DFT results

surface-hydroxylated m-HfO2(-111) (2.3 OH_t and 2.3 OH_br per nm²), Cl atom (in Cl3MoO; bonded to Mo, and to Hf of the surface; Cl-Mo 2.47 Å, Cl-surface Hf 2.70 Å; one of 2 alike) of the adsorbed product of the step O-H* + MoOCl4 → O-MoOCl3* + HCl, surface coverage 0.76 nm⁻² by r2SCAN ΔSCF on r2SCAN+rVV10 geometries (remark: its lab check passed, but had no case like this; the product may have lower forms) → Cl 2p3/2 core-level binding energy (CLBE, from the surface's pre-adsorption vacuum level, aligned to one measured peak) 203.98 eV
uncovered (0001) face of ruthenium, Cl atom (in Cl3Si; bonded to Si, and to Ru of the surface; one of 2 alike) of reacted SiCl4 (split into Cl3Si (on Ru) and Cl (on Ru)), surface coverage 0.99 nm⁻² by r2SCAN ΔSCF on r2SCAN+rVV10 geometries (remark: its lab check passed, but had no case like this; other products may be lower) → Cl 2p3/2 core-level binding energy relative to EF (calibrated against one experimental peak) 199.16 eV